Simulation summary

According to DFT-r2SCAN, Al2TiO5 (Pnnm, orthorhombic) (remark: without LO-TO splitting) has a highest phonon wavenumber at q = 0 (without LO–TO splitting) of 1013 cm-1.

According to Meep, on r²SCAN+U, TiO (P-6m2) has a wire-grid extinction ratio (ER) at λ = 365 nm of 27.3 dB and a transmission of the wire grid at 365 nm of 69 %.